Simulation summary

formula; system; functional; remark; result
gas-phase reaction LaCp2(NCO) → LaCp2 + NCO; -; PBE0-D3(BJ); not checked against measurements; "BDE at 298 K 501.3 kJ mol⁻¹; ΔS(298 K, 1 bar) for the reaction 132 J/(mol K)"
the gas-phase reaction LiCl → Li + Cl; -; ωB97M-V//PBE0-D3(BJ); not checked against measurements; "BDE at 298 K 471.3 kJ mol⁻¹; reaction free energy at 298 K and 1 bar 444 kJ mol⁻¹; reaction free energy at 500 K and 1 bar 425 kJ mol⁻¹; reaction free energy at 700 K and 1 bar 406 kJ mol⁻¹"
gas-phase reaction TaF4(SMe) → TaF4 + SMe; -; ωB97M-V//PBE0-D3(BJ); not checked against measurements; "BDE at 298 K 307.1 kJ mol⁻¹; reaction free energy at 298 K and 1 bar 258 kJ mol⁻¹; reaction free energy at 500 K and 1 bar 223 kJ mol⁻¹; reaction free energy at 700 K and 1 bar 188 kJ mol⁻¹"
the gas-phase reaction AlCl3(NH3) → AlCl3 + NH3; -; ωB97M(2)//PBE0-D3(BJ); this method missed its lab check; BDE at 298 K 155.3 kJ mol⁻¹
the gas-phase reaction TiCl4(OMe2) → TiCl4 + Me2O; -; r2SCAN-D4//PBE0-D3(BJ); not checked against measurements; BDE at 298 K 35.8 kJ mol⁻¹
gas-phase reaction Ru(PhEt)(dmbd) → Ru(dmbd) + PhEt; PhEt: ethylbenzene, dmbd: 2,3-dimethylbutadiene; ωB97M-V//PBE0-D3(BJ); "not checked against measurements; unsure, as CCSD(T) disagrees"; "BDE at 298 K 305.1 kJ mol⁻¹; reaction free energy at 298 K and 1 bar 243 kJ mol⁻¹; reaction free energy at 500 K and 1 bar 199 kJ mol⁻¹; reaction free energy at 700 K and 1 bar 157 kJ mol⁻¹"
gas-phase reaction Li(NH2) → Li + NH2; -; CCSD(T)//PBE0-D3(BJ); not checked against measurements; BDE at 298 K 304.1 kJ mol⁻¹
the gas-phase reaction Pt(OAc)2 → Pt(OAc) + OAc; -; r2SCAN-D4//PBE0-D3(BJ); not checked against measurements; BDE at 298 K 452.3 kJ mol⁻¹
gas-phase reaction SbCl3(C2H4) → SbCl3 + C2H4; -; ωB97M(2)//PBE0-D3(BJ); "not checked against measurements; a ligand is only loosely held"; BDE at 298 K 13.3 kJ mol⁻¹
gas-phase reaction InH2 → InH + H; -; CCSD(T)//PBE0-D3(BJ); not checked against measurements; BDE at 298 K 133.7 kJ mol⁻¹
the gas-phase reaction ZnCl(OPh) → ZnCl + OPh; -; PBE0-D3(BJ); not checked against measurements; "BDE at 298 K 269.9 kJ mol⁻¹; ΔS(298 K, 1 bar) for the reaction 159 J/(mol K)"
gas-phase reaction Ti(GeH3)(NMe2)3 → Ti(NMe2)3 + GeH3; -; r2SCAN-D4//PBE0-D3(BJ); not checked against measurements; BDE at 298 K 247.2 kJ mol⁻¹